Simulation summary

Q: What does ωB97X-D3(BJ) give for the transition state of the gas-phase protolysis Ti(N(CH3)2)3Cp + CH3OH → Ti(N(CH3)2)2(CH3O)Cp + HN(CH3)2 (on the singlet surface)?
A: The H-N distance (forming bond) is 1.36 Å and the forming-bond H-N Mayer BO is 0.33.